r²SCAN+rVV10 gives the etch step (*O)3Hf(OH) + HF(g) → (*O)3HfF + H2O(g) (HF replacing OH; Hf in place of the reacting Si atom) on (101) surface of α-cristobalite SiO₂ with a single-silanol density of 4.9 nm⁻² (simulation box with 1.63 nm² in-plane area) (remark: the saddle covers only a later part of the step; charges from the smooth valence density) a Bader charge QB (reacting Hf, TS) of 2.63 e, a Bader charge QB (reacting O, TS) of -1.36 e, a Bader charge QB (reacting F, TS) of -0.72 e and a Bader charge QB (reacting H, TS) of 0.67 e.

r²SCAN+rVV10 gives the reaction InMe3 → InMe2* + Me* (InMe3 = trimethylindium) on amorphous HfO2 with 6.7 OH per nm² (1.19 nm² cell) (remark: one patch of a glass that a learned potential made; the saddle may be that of another motion) a qB(reacting Hf, TS) from Bader charge analysis of 2.67 e, a qB(reacting O, TS) from Bader charge analysis of -1.31 e, a qB(reacting In, TS) from Bader charge analysis of 1.41 e and a qB(reacting C, TS) from Bader charge analysis of -0.51 e.